Calculated properties

When a 2D sheet of Mo2W2S7Se (+2% biaxial strain in its plane) is calculated with DFT-PBE, the directionally averaged hole effective mass (harmonic mean) is 2.048 m0, the strain energy is 11.12 meV/atom and the average in-plane stress (tensile positive) is 3.053 N/m.
When Sn2SSe in Pmn2_1, No. 31 (-1% uniaxial strain along [001]) is calculated with rev-vdW-DF2, the directionally averaged hole effective mass (harmonic mean) is 0.234 m0, the strain energy is 0.220 meV/atom and the longitudinal stress in uniaxial tension (+) or compression (−) is -0.250 GPa.
We ran DFT-PBE on CuAuCsCl3 in Ama2, No. 40 (remark: doubtful) and found that its directionally averaged hole effective mass (harmonic mean) is 7.754 m0.
When BiNbLi2O6 in R3, No. 146 (+1% uniaxial strain along [0001]) is calculated with LAK, the directionally averaged hole effective mass (harmonic mean) is 1.948 m0.
When alpha-lithium aluminate in R-3m, No. 166 (+1.5% biaxial strain in the (0001) plane, other dimensions held) is calculated with PBE+D4, the directionally averaged hole effective mass (harmonic mean) is 1.767 m0, the strain energy is 5.435 meV/atom and the mean in-plane stress σ∥ (positive = tensile) is 6.973 GPa.
We ran DFT (LDA) on Ge4N4OS in Cm (-3% biaxial strain in the (001) plane, other dimensions held) (remark: doubtful) and found that its directionally averaged hole effective mass (harmonic mean) is 2.342 m0.
We ran LAK on GaInCu2O4 in C2/m, No. 12 (remark: doubtful) and found that its directionally averaged hole effective mass (harmonic mean) is 2.968 m0.
When Ga4TeSeS2 in P3m1, No. 156 is calculated with r2SCAN+D3(BJ)+SOC, the directionally averaged hole effective mass (harmonic mean) is 0.245 m0.
We ran PW91 on TiZrBa2O6 in P4/mmm, No. 123 (remark: doubtful) and found that its directionally averaged hole effective mass (harmonic mean) is 1.212 m0.
When Cr3KO8 in C2/m, No. 12 (+2% uniaxial strain along [001]) is calculated with DFT-PBE (remark: doubtful), the directionally averaged hole effective mass (harmonic mean) is 2.614 m0.
We ran r2SCAN+D3(BJ)-ATM on yavapaiite-type SnBaP2O8 (+2.4% uniaxial strain along [001]) (remark: doubtful) and found that its directionally averaged hole effective mass (harmonic mean) is 2.297 m0.
When Cd4PbSrO6 in Cmmm, No. 65 is calculated with DFT-PBE (remark: doubtful: the gap is so narrow that the bands may be inverted), the directionally averaged hole effective mass (harmonic mean) is 0.778 m0.
When ZrPbSe3 in P4mm, No. 99 is calculated with SCAN (remark: doubtful), the directionally averaged hole effective mass (harmonic mean) is 0.469 m0.
When ZnPb2O3 in P4mm, No. 99 is calculated with DFT (LDA), the directionally averaged hole effective mass (harmonic mean) is 1.296 m0.
We ran PBE+D3(BJ) on MoW3S8 in P-6m2, No. 187 (at 3 GPa) and found that its directionally averaged hole effective mass (harmonic mean) is 0.579 m0.
When CuLi2TeS3I in Cm, No. 8 (+1% biaxial strain in the (010) plane) is calculated with PBE+D3, the directionally averaged hole effective mass (harmonic mean) is 0.767 m0.
When Zr3HfO8 in Amm2, No. 38 is calculated with rSCAN (remark: doubtful), the directionally averaged hole effective mass (harmonic mean) is 1.556 m0.
When Al7P3As2Sb2 in R3m, No. 160 is calculated with DFT-r2SCAN, the directionally averaged hole effective mass (harmonic mean) is 0.283 m0.
When TiSi3O8 in R-3m, No. 166 (-2.25% biaxial strain in the (11-20) plane) is calculated with DFT-PBEsol, the directionally averaged hole effective mass (harmonic mean) is 1.477 m0 and the mean in-plane stress σ∥ (positive = tensile) is -4.217 GPa.
We ran PBE+D3 on GaAlO3 in R3 (remark: doubtful) and found that its directionally averaged hole effective mass (harmonic mean) is 1.808 m0.
We ran DFT-PBEsol on schiavinatoite (BNbO4) (+1.5% shear strain between [110] and [001]) and found that its directionally averaged hole effective mass (harmonic mean) is 1.910 m0.
We ran DFT-PBE on Sc2Ca2O5 in Ima2, No. 46 (remark: doubtful) and found that its directionally averaged hole effective mass (harmonic mean) is 0.875 m0.
When YSc3B2N6 in Cm, No. 8 is calculated with DFT-PBEsol, the directionally averaged hole effective mass (harmonic mean) is 1.500 m0.
We ran DFT-PBE on Ti3HfO8 in P2/m, No. 10 (-1.5% biaxial strain in the (001) plane, other dimensions held) and found that its directionally averaged hole effective mass (harmonic mean) is 2.329 m0, its strain energy is 8.116 meV/atom and its mean in-plane stress σ∥ (positive = tensile) is -7.939 GPa.
We ran DFT-PBEsol on InScY2N4 in R3m, No. 160 and found that its directionally averaged hole effective mass (harmonic mean) is 0.423 m0.
We ran GLLB-SC on a 2D sheet of Mo2S3Se (+0.5% biaxial strain in its plane) and found that its directionally averaged hole effective mass (harmonic mean) is 0.571 m0.
When Ti2ZrPb3O9 in Cmmm, No. 65 is calculated with r2SCAN+rVV10 (remark: doubtful), the directionally averaged hole effective mass (harmonic mean) is 0.497 m0.
When CSnO4 in P2_1, No. 4 is calculated with DFT-PBE (remark: doubtful), the directionally averaged hole effective mass (harmonic mean) is 4.175 m0.
When CuNa2F4 in P2_1/c, No. 14 is calculated with PBE+D3 (remark: doubtful), the directionally averaged hole effective mass (harmonic mean) is 7.918 m0.
We ran BLYP on Sn2ScNaO6 in I-42m, No. 121 and found that its directionally averaged hole effective mass (harmonic mean) is 1.030 m0.
We ran BLYP on CuBiNF in P3m1 and found that its directionally averaged hole effective mass (harmonic mean) is 2.471 m0.
We ran mBJ on Zn5S4Se in I-4m2, No. 119 (+2.4% biaxial strain in the (001) plane) and found that its directionally averaged hole effective mass (harmonic mean) is 0.644 m0.